Calculated properties

STe₅Y₄ (space group C2/m, monoclinic) / PBEsol / energy of formation: -1.4 eV per atom
Fe₂O₉Sr₃Ti (space group P4/mmm, tetragonal), +1.6% uniaxial strain along [110] / r²SCAN / density of states within about 0.4 eV of the Fermi level: 0.111 states/eV per atom / spin polarisation near the Fermi level: 29.07 % / largest spin moment on one atom: 3.417 μB / energy relative to the unstrained cell: 2.335 meV/atom / uniaxial stress, positive in tension: 4.282 GPa
As₂Hf₃Sb₂Zr (space group P3̄m1, trigonal), P-3m1 order with 5% unlike pairs / PBEsol / energy of formation: -0.9 eV per atom
AlNO₈Sc₄Si (space group P2₁/c, monoclinic) / PBEsol / bulk modulus: 158 GPa
HfMn₂Ni₉ (space group P4/mmm, tetragonal) / r²SCAN / lattice constant a: 3.612 Å / lattice constant c: 10.76 Å / density: 9.661 g/cm³ / mean distance to the nearest neighbour: 2.507 Å
InPt₂Y₂ (space group P4/mbm, tetragonal), +3% biaxial strain in the (001) plane / PBEsol / energy relative to the unstrained cell: 18.32 meV/atom / mean in-plane stress, positive in tension: 4.582 GPa
Se (space group P1̄, triclinic), at 1 GPa / rev-vdW-DF2 / onset of strong absorption (10 per μm): 1.294 eV / reflectance at 589 nm: 39.74 % / refractive index at 589 nm: 3.600 / extinction coefficient at 589 nm: 1.653 / refractive index at 193 nm: 1.781 / extinction coefficient at 193 nm: 1.287 [expt.: Se (amorphous) at ambient pressure: refractive index 2.5 (298 K, zero-frequency limit, electronic part only)]
Bi₂O₆PdSr (space group R3, rhombohedral) / r²SCAN / energy of formation: -1.4 eV per atom
AuCs₅O₂Te (space group P4/mmm, tetragonal), +1.5% uniaxial strain along [001] / SCAN+rVV10 (remark: doubtful) / hole mass (harmonic mean over directions): 1.949 m_e
Mo₂S₂SeTe₅W₂ (space group Cm, monoclinic), +3% biaxial strain in the (001) plane, other dimensions held / rev-vdW-DF2 / hole mass (harmonic mean over directions): 1.429 m_e / energy relative to the unstrained cell: 22.04 meV/atom / mean in-plane stress, positive in tension: 4.835 GPa
La₅SnZn₂ (space group I4/mcm, tetragonal) / SCAN+rVV10 (remark: doubtful: it includes the strain energy of another functional's geometry) / energy of formation: -0.5 eV per atom
CdGeInTe₄Tl (space group I222, orthorhombic) / B3LYP+SOC / calculated smallest direct gap: 0.902 eV
Ge₂Ir₆Si (space group P6̄2m, hexagonal) / PBEsol (remark: without LO-TO splitting) / top optical phonon: 335 cm⁻¹
Hf₂OPd (space group Cmcm, orthorhombic) / HSE06 / volume: 15 Å³ per atom
AgCdY₂ (space group P4/mmm, tetragonal), +3.6% biaxial strain in the (001) plane / BLYP (remark: doubtful) / energy relative to the unstrained cell: 14.28 meV/atom
BaO₃Zn₂ (space group Immm, orthorhombic) / PBEsol / transverse speed of sound in a polycrystal: 2.849 km/s / elastic Debye temperature: 402.7 K
D0a MoNi₃ / SOGGA11 / calculated band gap: 0.0 eV
TaMoSi (space group P-62m) / PBEsol+DMFT / largest lasting moment of a d shell in the paramagnet: 0.082 μB / largest instantaneous moment of a d shell: 1.709 μB / mass enhancement of the quasiparticles: 1.073
C₆F₆ (space group P2₁/c, monoclinic) / r2SCAN+rVV10 / calculated smallest direct gap: 3.501 eV
C20H8F2Mn2O8S2 (space group P-1) / LDA / energy of formation: -0.4 eV per atom
Ag₄Br₈CdHg (space group Amm2, orthorhombic) / HSE06 / calculated smallest direct gap: 2.369 eV / median energy of the optical transitions: 8.417 eV
rock-salt ThN (space group Fm-3m) / CHGNet 0.3.0 (machine-learned potential) / bulk modulus: 205 GPa [expt.: bulk modulus 175 GPa (NaCl-type, synchrotron XRD)]
Al₂Ca₂S₅ (space group P3̄m1, trigonal), on the lattice of Ca2Al2Se5 / HLE16 / hole mass (harmonic mean over directions): 1.230 m_e
F₆GaK₂Li (space group Fm3̄m, cubic), at 7.5 GPa / PBEsol / mean electron mass: 0.70 electron masses